First-principles data

RPBE on r²SCAN+rVV10 geometries gives an Ru adatom on a free-standing 1H-MoS2 monolayer with a single top-side S vacancy, biaxially stretched by 6% (remark: not checked against measurements; assumes that the spin changes freely; leaving the opening costs more) a ΔE‡ for downward passage through the sheet, relative to the landing site on the upper face of 1.50 eV and an energy barrier for penetration through the sheet from below, measured from the landing site of 1.50 eV.

r²SCAN+rVV10 predicts that W adatom on free-standing graphene with a divacancy having 4 edge C atoms substituted by N (remark: not checked against measurements; leaving the opening costs more) has a penetration barrier through the sheet from the landing site of 0.41 eV.

r²SCAN+rVV10 predicts that free-standing defect-free H-phase WSe2 monolayer with one Ir adatom, at 2% biaxial tensile strain (remark: not checked against measurements; may not be converged; a trap on the path costs more to leave) has a penetration barrier through the sheet from the landing site of 0.46 eV.

RPBE on rev-vdW-DF2 geometries predicts that one Sr atom on free-standing pristine monolayer 1H-TaS2 (remark: not checked against measurements) has a penetration barrier through the sheet from the landing site of 6.56 eV.

HSE06+rVV10 on r²SCAN+rVV10 geometries gives one Re atom on a freestanding ML h-BN membrane with a single B-site vacancy (V_B) (remark: not checked against measurements; leaving the opening costs more) a penetration barrier through the sheet from the landing site of 1.15 eV.

HSE06+rVV10 on r²SCAN+rVV10 geometries predicts that one Ga atom on free-standing monolayer 1H-MoSe2 with one Se vacancy in the upper face (remark: not checked against measurements; assumes that the spin changes freely) has a ΔE‡ for downward passage through the sheet, relative to the landing site on the upper face of 3.80 eV and an energy barrier for penetration through the sheet from below, measured from the landing site of 2.98 eV.

RPBE on r²SCAN+rVV10 geometries gives one cobalt atom on an unsupported, defect-free monolayer of 1T-HfS2 (remark: not checked against measurements) a penetration barrier through the sheet from the landing site of 2.31 eV.

HSE06+rVV10 on r²SCAN+rVV10 geometries predicts that Mo adatom on free-standing graphene with a H-passivated six-atom pore (one ring missing), one H on each of the 6 rim atoms (remark: not checked against measurements; assumes that the spin changes freely) has a penetration barrier through the sheet from the landing site of 3.37 eV.

r²SCAN+rVV10 predicts that an isolated Na adatom on free-standing graphene containing a Stone-Wales defect (remark: not checked against measurements) has a penetration barrier through the sheet from the landing site of 8.46 eV.

r²SCAN+rVV10 predicts that one In atom on free-standing monolayer h-BN with a single B vacancy, at 2% biaxial tension (remark: not checked against measurements) has a penetration barrier through the sheet from the landing site of 0.71 eV.

rev-vdW-DF2 on r²SCAN+rVV10 geometries predicts that one V atom on free-standing monolayer h-BN with a single B vacancy whose 3 rim atoms are replaced by O (remark: not checked against measurements; assumes that the spin changes freely) has a penetration barrier through the sheet from the landing site of 1.77 eV.

r²SCAN+rVV10 gives lone palladium adatom on suspended monolayer 1H-MoTe2 with a molybdenum monovacancy (remark: not checked against measurements; a trap on the path costs more to leave; leaving the opening costs more) a penetration barrier through the sheet from the landing site of 0.18 eV.

RPBE on r²SCAN+rVV10 geometries predicts that one Li atom on free-standing 1H-MoS2 single layer with one column of S (upper and lower) substituted by O (remark: not checked against measurements; assumes that the spin changes freely) has a penetration barrier through the sheet from the landing site of 5.41 eV.

r²SCAN+rVV10 predicts that Cr single atom + V_Se(top) + V_Se(bottom), same column, in free-standing 1H-WSe2 monolayer (remark: not checked against measurements; the top is a crossing of two electronic states; assumes that the spin changes freely) has a penetration barrier through the sheet from the landing site of 2.42 eV.

r²SCAN+rVV10 gives Ir adatom on free-standing 1H-MoS2 monolayer with a MoS_3 vacancy cut from the upper face, one Mo removed with three of its S neighbours (remark: not checked against measurements; the top is a crossing of two electronic states; leaving the opening costs more) a ΔE‡ for downward passage through the sheet, relative to the landing site on the upper face of 0.05 eV and an energy barrier for penetration through the sheet from below, measured from the landing site of 0.12 eV.

RPBE on r²SCAN+rVV10 geometries predicts that a single Ti atom on free-standing graphene with a double vacancy in its 555-777 reconstruction (remark: not checked against measurements; assumes that the spin changes freely) has a penetration barrier through the sheet from the landing site of 3.96 eV.

r²SCAN+rVV10 predicts that single V atom on freestanding 1T-ZrS2 monolayer with one S vacancy in the top S layer (remark: not checked against measurements; assumes that the spin changes freely) has a ΔE‡ for downward passage through the sheet, relative to the landing site on the upper face of 1.88 eV and an energy barrier for penetration through the sheet from below, measured from the landing site of 2.41 eV.

r²SCAN+rVV10 predicts that an isolated N atom on free-standing pristine single-layer 1H-WS2 (remark: r2SCAN+rVV10 missed the one such barrier measured; bonds of the sheet break open; a trap on the path costs more to leave; the atom probably desorbs more easily than it passes) has a penetration barrier through the sheet from the landing site of 1.43 eV.

HSE06+rVV10 on r²SCAN+rVV10 geometries predicts that Pb adatom on free-standing 1H-MoS2 monolayer with a θ = 21.8° 5-7 tilt GB featuring S-S bonds (remark: not checked against measurements) has a penetration barrier through the sheet from the landing site of 2.59 eV.

r²SCAN+rVV10 predicts that lone potassium adatom on suspended monolayer 1H-WSe2 with a tungsten monovacancy (remark: not checked against measurements) has a ΔE‡ for downward passage through the sheet, relative to the landing site on the upper face of 2.77 eV and an energy barrier for penetration through the sheet from below, measured from the landing site of 2.77 eV.

RPBE on r²SCAN+rVV10 geometries gives one K atom on free-standing graphene with a Stone-Wales defect (remark: not checked against measurements) a penetration barrier through the sheet from the landing site of 11.94 eV.

HSE06+rVV10 on r²SCAN+rVV10 geometries predicts that single Ta atom on freestanding 1T-HfSe2 monolayer with one Se vacancy in the top Se layer (remark: not checked against measurements; may not be converged) has a ΔE‡ for downward passage through the sheet, relative to the landing site on the upper face of 1.67 eV and an energy barrier for penetration through the sheet from below, measured from the landing site of 2.07 eV.

RPBE on r²SCAN+rVV10 geometries gives one Au atom on free-standing monolayer 1H-WS2 with two neighbouring S vacancies in the upper face (remark: not checked against measurements) a ΔE‡ for downward passage through the sheet, relative to the landing site on the upper face of 5.96 eV and an energy barrier for penetration through the sheet from below, measured from the landing site of 4.48 eV.

RPBE on r²SCAN+rVV10 geometries predicts that K adatom on free-standing 1H-MoS2 monolayer with a MoS_3 vacancy cut from the upper face, one Mo removed with three of its S neighbours (remark: not checked against measurements) has a ΔE‡ for downward passage through the sheet, relative to the landing site on the upper face of 3.57 eV and an energy barrier for penetration through the sheet from below, measured from the landing site of 3.56 eV.